First-principles data

## δ′-NbN, neutral missing nitrogen atom, 36-atom cell
WC results
DOS within ~0.4 eV of EF: 0.294 states/eV per atom